Simulation summary

ZrTi₂Sn₂Se₁₀ (space group C2/m, monoclinic), 2D sheet, 1-layer slab
functional: LDA
E_vac − E_CBM: 5.6 eV

Na₂MgSnSe₄ (space group I4̄, tetragonal), (100) surface, thickness t = 13.8 Å
functional: HISS
E_vac − E_CBM: 3.8 eV

YBO₂Se (space group Cmc2₁, orthorhombic), (100) surface, thickness t = 5.6 Å
functional: HSE06
E_vac − E_CBM: 1.9 eV

HgGa₂Se₂, (010)-oriented film, thickness ≈ 9 Å, indexed as {11-20} in the underlying hexagonal cell
functional: r2SCAN
E_vac − E_CBM: 4.1 eV

K₂CdSnS₄ (space group I4̄, tetragonal), (100) surface, thickness t = 7.2 Å
functional: vdW-DF2
E_vac − E_CBM: 4.2 eV

InGa₂As₂Sb (space group Cm, monoclinic), (010) surface, thickness t = 8.4 Å
functional: PBEsol
E_vac − E_CBM: 4.0 eV

MgCdZnS3 (space group P63mc), (10-10) surface, 6.9 Å film
functional: EV93
E_vac − E_CBM: 3.4 eV

IrSnS4 (space group P2/m), sheet, 2 layers
functional: LDA
E_vac − E_CBM: 5.5 eV

PtTe, (101)-oriented film, approx. thickness 14 Å, S instead of the outermost Te
functional: PBEsol
E_vac − E_CBM: 5.3 eV

K₂NaIrH₆ (space group Fm3̄m, cubic), (110) surface, thickness t = 11.3 Å
functional: r2SCAN+SOC
E_vac − E_CBM: 1.8 eV

Ge₅Si (space group P6̄2m, hexagonal), (101̄0) surface, 11.9 Å layer with hydrogen surface passivation
functional: PBEsol
E_vac − E_CBM: 3.6 eV

Mg₂SeTe (space group I4̄2d, tetragonal), (110) surface, thickness t = 13.1 Å
functional: r2SCAN+D4
E_vac − E_CBM: 3.0 eV

FrKI₂ (space group R3̄m, rhombohedral), (101̄0) surface, thickness t = 9.0 Å
functional: r2SCAN
E_vac − E_CBM: 2.2 eV

HfZrTi₂S₈, 2D sheet
functional: TM
E_vac − E_CBM: 5.6 eV

La₂SnO₅ (space group Pbam, orthorhombic), (010) surface, thickness t = 9.7 Å
functional: HSE06
E_vac − E_CBM: 1.5 eV

Ca₂BiF (space group P4/nmm, tetragonal), (001) surface, thickness t = 8.8 Å
functional: SCAN+rVV10
E_vac − E_CBM: 2.3 eV

Rb₂AgCl₇ (space group C2/m, monoclinic), (100) surface, thickness t = 10.0 Å
functional: HISS
E_vac − E_CBM: 5.1 eV

SrAg₂Te₂ (space group P3̄m1, trigonal), (101̄1) surface, thickness t = 7.1 Å
functional: HISS
E_vac − E_CBM: 2.7 eV

CuBi3O6 (space group P2/m), (110) surface, 9.5 Å film
functional: r2SCAN+D4
E_vac − E_CBM: 5.0 eV

AsP (space group P3m1), sheet, 4 layers
functional: LDA
remark: doubtful: the smearing may have much effect on the result
E_vac − E_CBM: 5.2 eV

RbK2NbO4 (space group I-42m), (100) surface, 8.9 Å film
functional: PBEsol
E_vac − E_CBM: 2.6 eV

Cs2NbSeCl5 (space group I4mm), (100) surface, 14.6 Å film
functional: PBEsol
E_vac − E_CBM: 4.6 eV

La2WN4 (space group Fddd), (001) surface, 6.6 Å film
functional: HSE06
E_vac − E_CBM: 3.3 eV

PdN2O6, neutral N vacancy in a sheet, 36-atom cell
functional: HSE06
remark: doubtful
E_vac − E_CBM: 5.3 eV

Ag₂CdGeSe₂Te₂ (space group Fmm2, orthorhombic), (110) surface, thickness t = 15.3 Å
functional: LDA
E_vac − E_CBM: 4.5 eV

SnGe (space group P6₃/mmc, hexagonal), (0001) surface, 14.1 Å layer with hydrogen surface passivation
functional: HSE06
E_vac − E_CBM: 4.3 eV

SrAu₂SnS₄ (space group I222, orthorhombic), (100) surface, thickness t = 16.2 Å
functional: HSE06
E_vac − E_CBM: 4.2 eV

TlInF₃ (space group C2/m, monoclinic), (110) surface, thickness t = 8.4 Å
functional: LDA
E_vac − E_CBM: 3.7 eV

Sn₂Ge₃SeTe₄ (space group R3m, rhombohedral), (112̄0) surface, thickness t = 8.5 Å
functional: rev-vdW-DF2
E_vac − E_CBM: 4.2 eV

SrAu₂SiSe₄ (space group I222, orthorhombic), (010) surface, thickness t = 19.3 Å
functional: HISS
E_vac − E_CBM: 3.7 eV

Ba4SbBr5 (space group C2/m), (010) surface, 9.8 Å film
functional: HSE06
E_vac − E_CBM: 2.4 eV

Ca2AuO2Br (space group R-3m), (11-20) surface, 5.7 Å film
functional: r2SCAN+D4
E_vac − E_CBM: 1.8 eV